DFT results

formula & system & expt. & functional & calculated band-gap energy [eV] \\
\hline
scheelite-type lutetium orthovanadate & -1.2% biaxial strain in the (110) plane & unstrained LuVO4 (I41/amd): band gap 3.8 eV (single crystal) & MS2 & 2.77 \\